[r2SCAN] Sr-doped monoclinic ZrO2 (P21/c) with Sr on 3.12% of cation sites and charge-compensating vacancies on 1.56% of O sites, +1% biaxial strain relative to the polar phase's (001) plane, lowest-energy orientation for this phase, one Zr31SrO63 SQS cell (remark: not checked against measurements): average clamped static dielectric constant = 21.2, out-of-plane static permittivity at fixed strain, long axis along the film normal and twofold axis in plane = 17.7, average ion-clamped dielectric constant ε_∞ = 4.82, lowest principal static κ at fixed strain = 17.4, intermediate principal low-frequency dielectric constant at constant strain, ionic plus electronic = 22.9, greatest principal value of the static relative permittivity tensor at zero strain change = 23.4
[r²SCAN+rVV10] Rh(111) surface alloy with 25 at.% Sn in the outermost layer (remark: the slab's magnetism may be an artefact; the added element's arrangement is assumed): work function φ = 4.89 eV
[HSE06//r²SCAN+rVV10] α-cristobalite SiO2(101) with 4.9 single silanols per nm², after replacing 2.5 OH per nm² by F, reaction OH(surface) + HF(g) → F(surface) + H2O(g), 1.63 nm² cell (remark: not checked against measurements): mean energy change of the reaction on going from zero to this coverage = -0.37 eV, mean reaction energy between 1.2 nm⁻² and this coverage = -0.37 eV
[r²SCAN with spin–orbit coupling + Boltzmann transport with a constant relaxation time] cubic Ag2ScAl [Fm-3m, #225], r2SCAN lattice parameters and atomic positions (remark: the same calculation in r2SCAN missed its lab check on Hall coefficients for a constant mean free path): normal Hall coefficient at 295 K (low field, negative for n-type conduction) = 0.210 ×10⁻¹⁰ m³/C